Simulation summary

r2SCAN gives Pd₁₄Y₅ (space group P4/m, tetragonal) a calculated bandgap energy of 0.0 eV.